Computed values

With r2SCAN, we obtain for the Co-Mn pair (Co on Cu's site and Mn on Cu's site) in Cu [Fm-3m] (108-site supercell, 4.38 Å apart, on lattice sites 4.37 Å apart, sharing 2 host neighbours, parallel moments) (remark: this method missed its lab check on indium's pairs in Cu and Ag; a lower filling of the d orbitals may be missing) a binding energy (positive if they attract) of 0.014 eV.
Calculations on the Cl-S complex formed by replacing two Mo atoms with one Cl and one S in cubic molybdenum (Mo) [Im-3m] (supercell of 108 sites, pair 2.84 Å apart on sites 2.73 Å apart, no host atom adjacent to both) with RPBE on rescaled r2SCAN geometries (remark: the same calculation in r2SCAN missed its lab check on indium's pairs in Cu and Ag) yield a binding energy (positive if they attract) of 0.782 eV.